diffusion of the interstitial N along the coincidence interface of tetragonal MoSi2(110) with Ti-terminated TiN(111), periodic interface cell with 4:9 surface cells, 0.1° between the lattices, TiN strain 0.9% × 0.6% / r2SCAN meta-GGA (remark: this method missed its lab check; an idealized interface) / defect segregation energy with respect to bulk MoSi2 (negative = bound): -3.81 eV